First-principles data

formula; symmetry; case; functional; length of lattice vector a [Å]; unit-cell parameter c [Å]; ρ_calc [g/cm³]; average nearest-neighbor distance ⟨dNN⟩ [Å]; min. In–1NN distance [Å]; longest In bond length in the first coordination shell [Å]
ordered In0.5Al0.5Sb; P-4m2; at p = 2 GPa; r²SCAN; 4.445; 6.287; 5.152; 2.692; 2.785; 2.785